Calculated properties

Formula & Space group & Theory & Result \\
\hline
inverse spinel magnesium orthotitanate & Imma & r2SCAN & mean electron effective mass 1.80 m_e \\
BaSn$_{5}$Te$_{6}$ & C2/m & r2SCAN+rVV10 & distance to the next valence band 0.22 eV \\
K2NaBrF2 & P4/mmm & HSE06 & calculated least direct gap 6.04 eV; calculated band gap with spin-orbit coupling 5.87 eV; calculated least direct gap with spin-orbit coupling 5.87 eV \\
Al$_{2}$La$_{3}$Ni$_{4}$ & C2/m & r2SCAN & resistivity times mean free path along worst axis 24.6 ×10⁻¹⁶ Ω m² \\
AuC$_{2}$SiTa$_{4}$ & P$\bar{6}$m2 & r2SCAN & states at the Fermi level 0.37 per eV per atom \\
As$_{2}$MgSn$_{2}$ & R$\bar{3}$m & HSE06 & calculated band gap with spin-orbit coupling 0.00 eV \\
CaMg$_{14}$O$_{16}$V & P4/mmm & r2SCAN+U & mean electron effective mass 0.37 m_e \\
Fe$_{3}$IrLa$_{4}$Si$_{4}$ & P$\bar{4}$m2 & r2SCAN & net magnetic moment 0.00 μB/atom \\